Formula & Case & Method & Remark & Nuclear quadrupole coupling constant C_Q of ¹⁷O [MHz] \\
\hline
a-In–Ga–Zn–O with cation ratio In:Ga:Zn = 1:3:6 & O atom (bonded to 1 In, 1 Ga and 1 Zn; 3.78 Å from the defect) at an O vacancy holding one H (charge +1; as H on metal; the missing O was bonded to 3 In and 1 Zn; nearest metals In at 2.2 Å, In at 2.5 Å, Zn at 2.5 Å, In at 2.5 Å and In at 3.0 Å) & LAK on r2SCAN geometries & such values missed their lab check; a learned potential made the glass & 4.20 \\
a-In–Ga–Zn–O with cation ratio In:Ga:Zn = 1:4:1 & O atom (bonded to 1 In, 1 Ga and 1 Zn at 1.81 to 2.05 Å), melt-quench model no. 7, without defects & r2SCAN with semicore states & such values missed their lab check; a learned potential made the glass & 5.57 \\